Q: What does DD-RSH-CAM give for a nitrogen interstitial defect (N_i) in macedonite (PTO) (remark: a lower state may be missing; this method missed its lab check on levels)?
A: The emission width at 300 K (hole capture at charge -1) is 0.68 eV.

Task: estimate the DD-RSH-CAM result for Ta on Zr's site in HfZrO4 (space group Cmmm) (remark: this method missed its lab check on levels).
Answer: emission width at 300 K (hole capture at charge 0) 0.80 eV

Q: What does HSE06 give for zinc-site ruthenium (Ru_Zn) in zinc telluride (space group F-43m)?
A: The emission width at 300 K (electron capture at charge 0) is 0.25 eV.

Task: estimate the HSE06 result for a titanium interstitial defect (Ti_i) in ScAl7N8 (space group Cm) (chemically ordered alloy) (remark: a lower state may be missing; this method missed its lab check on levels).
Answer: emission width at 300 K (electron capture at charge +3) 0.63 eV

Task: estimate the HSE06 result for interstitial Cr in cubic Sc2O3 (space group Ia-3) (remark: a lower state may be missing; this method missed its lab check on levels).
Answer: emission width at 300 K (hole capture at charge +2) 0.68 eV

Q: What does HSE06 give for aluminum-site antimony (Sb_Al) in cubic aluminum phosphide?
A: The emission width at 300 K (hole capture at charge +1) is 0.34 eV.

Task: estimate the DD-RSH-CAM result for Zr on Sr's site in cubic SrTiO3 (space group Pm-3m).
Answer: emission width at 300 K (hole capture at charge +1) 0.74 eV

Q: What does DD-RSH-CAM give for silicon-site scandium (Sc_Si) in β-silicon nitride (remark: a lower state may be missing; this method missed its lab check on levels)?
A: The emission width at 300 K (electron capture at charge 0) is 0.70 eV.

Task: estimate the DD-RSH-CAM result for C on O's site in HfSiO4 (space group I41/amd).
Answer: emission width at 300 K (hole capture at charge -1) 0.73 eV

Q: What does HSE06 give for indium-site niobium (Nb_In) in InAl7N8 (space group Cm) (chemically ordered alloy)?
A: The emission width at 300 K (hole capture at charge +1) is 0.62 eV.

Q: What does DD-RSH-CAM give for silicon-site sodium (Na_Si) in GeSi3 (space group P-4m2) (at the 2g position of the ordered alloy, a site surrounded by 2 Si and 2 Ge atoms at 2.38 Å on average) (remark: this method missed its lab check on levels)?
A: The emission width at 300 K (electron capture at charge +1) is 0.20 eV.

Task: estimate the HSE06 result for calcium-site tungsten (W_Ca) in cubic calcium fluoride.
Answer: emission width at 300 K (hole capture at charge +1) 0.96 eV

Q: What does DD-RSH-CAM give for a nickel interstitial defect (Ni_i) in zinc blende boron phosphide (remark: a lower state may be missing; this method missed its lab check on levels)?
A: The emission width at 300 K (hole capture at charge 0) is 0.23 eV.

Task: estimate the HSE06 result for gallium-site chromium (Cr_Ga) in alpha-gallium(III) oxide (space group R-3c) (remark: this method missed its lab check on levels).
Answer: emission width at 300 K (electron capture at charge +1) 0.73 eV

Task: estimate the HSE06 result for Na on Al's site in zinc-blende AlAs (space group F-43m).
Answer: emission width at 300 K (electron capture at charge -1) 0.30 eV

Q: What does HSE06 give for Ce on Mg's site in MgO (space group Fm-3m) (remark: not checked against measurements)?
A: The emission width at 300 K (electron capture at charge +2) is 0.82 eV.

Q: What does DD-RSH-CAM give for Mg on Li's site in ferroelectric LiNbO3 (space group R3c) (remark: this method missed its lab check on levels)?
A: The emission width at 300 K (hole capture at charge 0) is 0.69 eV.

Task: estimate the HSE06 result for oxygen-site fluorine (F_O) in B-tantala (8f site, 2-fold Ta coordination, ⟨d⟩ = 1.92 Å) (remark: this method missed its lab check on levels).
Answer: emission width at 300 K (hole capture at charge 0) 0.60 eV

Q: What does HSE06 give for barium-site boron (B_Ba) in rhombohedral BTO (remark: not converged with the cell's size; this method missed its lab check on levels)?
A: The emission width at 300 K (hole capture at charge 0) is 0.66 eV.

Q: What does DD-RSH-CAM give for Ti on La's site in hexagonal La2O3 (space group P-3m1) (remark: this method missed its lab check on levels)?
A: The emission width at 300 K (hole capture at charge 0) is 0.85 eV.

Task: estimate the DD-RSH-CAM result for interstitial H in rutile TiO2 (space group P42/mnm) (remark: not checked against measurements).
Answer: emission width at 300 K (hole capture at charge 0) 0.68 eV

Task: estimate the DD-RSH-CAM result for aluminum on a lattice site (Al_C) in cubic diamond (carbon) (remark: this method missed its lab check on levels).
Answer: emission width at 300 K (electron capture at charge 0) 0.41 eV

Task: estimate the HSE06 result for beryllium-site ruthenium (Ru_Be) in wurtzite beryllium oxide (space group P63mc).
Answer: emission width at 300 K (hole capture at charge -1) 0.86 eV

Task: estimate the HSE06 result for interstitial Pt in zinc-blende InP (space group F-43m) (remark: a lower state may be missing; this method missed its lab check on levels).
Answer: emission width at 300 K (electron capture at charge +1) 0.24 eV

Task: estimate the DD-RSH-CAM result for aluminum-site tungsten (W_Al) in GaAl7N8 (space group Cm) (chemically ordered alloy, 4b site, 4 N neighbors, mean bond length 1.89 Å).
Answer: emission width at 300 K (electron capture at charge +2) 0.66 eV

Task: estimate the DD-RSH-CAM result for gallium-site silver (Ag_Ga) in alpha-gallium nitride.
Answer: emission width at 300 K (electron capture at charge 0) 0.41 eV

Q: What does DD-RSH-CAM give for Ba on Ga's site in ZnInGaO4 (space group R3m) (remark: a lower state may be missing; this method missed its lab check on levels)?
A: The emission width at 300 K (electron capture at charge 0) is 0.63 eV.

Q: What does DD-RSH-CAM give for carbon-site cobalt (Co_C) in 4H-silicon carbide (site 2a, first coordination shell 4 × Si, average site–Si distance 1.89 Å) (remark: this method missed its lab check on levels)?
A: The emission width at 300 K (electron capture at charge +2) is 0.44 eV.

Q: What does DD-RSH-CAM give for an iron interstitial defect (Fe_i) in aluminum antimonide (space group F-43m) (remark: a lower state may be missing; not converged with the cell's size; this method missed its lab check on levels)?
A: The emission width at 300 K (electron capture at charge +2) is 0.20 eV.

Task: estimate the HSE06 result for N on Se's site in cristobalite-like GeSe2 (space group I-42d) (remark: a lower state may be missing; not checked against measurements).
Answer: emission width at 300 K (electron capture at charge 0) 0.41 eV

Task: estimate the DD-RSH-CAM result for selenium-site fluorine (F_Se) in 2H-molybdenum diselenide (remark: this method missed its lab check on levels).
Answer: emission width at 300 K (electron capture at charge +1) 0.31 eV

Task: estimate the HSE06 result for molybdenum-site carbon (C_Mo) in 2H-molybdenum disulphide (space group P63/mmc).
Answer: emission width at 300 K (electron capture at charge 0) 0.16 eV